DFT results

NiGa3(NO2)4(NO3)16 in P1
functional: HSE
calculated Eg: 2.3 eV

r-BS in R-3m
functional: HSE06+D3
calculated Eg: 2.8 eV
experiment: optical gap = 3.1 eV (rhombohedral (r-BS), powder, absorption onset at 400 nm, p-type, UV-vis absorption)

Ca3Sc(BO3)3 in R-3
functional: HSE
calculated Eg: 6.3 eV

Nd2Fe4Rh13 in R3m
functional: r²SCAN
remark: 4f levels left out
calculated Eg: 0.0 eV

VIn17Al18P36 in Pm
functional: r²SCANh
calculated Eg: 1.9 eV

Mg15HgW8O40 in Cm
functional: r²SCANh
calculated Eg: 3.4 eV

BiScTe3 in R3m
functional: HSE
calculated Eg: 1.4 eV

Ag24OS7F8 in R3
functional: HSE
calculated Eg: 1.0 eV

Cs2GeTe4 in Pnma
functional: HSE
calculated Eg: 1.0 eV

NaAl5Ti2O12 in Pbam
functional: HSE
calculated Eg: 4.6 eV

Fe4Ni3 in I4/mmm
functional: r²SCAN
calculated Eg: 0.0 eV

Li4Ge5O12 in P-1
functional: r²SCAN+rVV10
calculated Eg: 3.9 eV

Ca3Al2O6 in P1
functional: HSE
calculated Eg: 5.1 eV

GaAlN2 in P3m1
functional: G0W0 with spin-orbit coupling
calculated Eg: 4.7 eV

Ta9VO25 in I-4
functional: r²SCAN
calculated Eg: 3.0 eV

Na24Er7BiBr48 in P-1
functional: HSE
remark: 4f levels left out
calculated Eg: 4.7 eV